- La2MgO4 in I4/mmm: r2SCAN, of the electrons alone, at long wavelengths optical refractive index 2.125, birefringence 0.114
- silver hexacyanoiridate(III) in Cm: r2SCAN, of the electrons alone, at long wavelengths optical refractive index 1.702, birefringence 0.287
- PKU-5 (Al4B6O15): r2SCAN, of the electrons alone, at long wavelengths optical refractive index 1.608, birefringence 0.060
- BaPb2F6 in P-3m1: r2SCAN, of the electrons alone, at long wavelengths optical refractive index 1.687, birefringence 0.014
- caesium arsenate in R3m: r2SCAN, of the electrons alone, at long wavelengths optical refractive index 1.664, birefringence 0.018
- Li5OBr3 in P4/mmm: r2SCAN, of the electrons alone, at long wavelengths optical refractive index 1.797, birefringence 0.000
- YAgS2 in Fd-3m: r2SCAN, of the electrons alone, at long wavelengths optical refractive index 2.581, birefringence 0.000
- LuIn2F9 in C2/c: r2SCAN, of the electrons alone, at long wavelengths optical refractive index 1.388, birefringence 0.010
- KHfF5 in Cmce: r2SCAN, of the electrons alone, at long wavelengths optical refractive index 1.493, birefringence 0.025
- Ca2BN2(N3) in R-3m: r2SCAN, of the electrons alone, at long wavelengths optical refractive index 1.797, birefringence 0.348
- NaAgSc2S4 in R-3m: r2SCAN, of the electrons alone optical refractive index 2.549, birefringence 0.338
- Cs2BrClF2 in Cmmm: r2SCAN, of the electrons alone, at long wavelengths optical refractive index 1.641, birefringence 0.403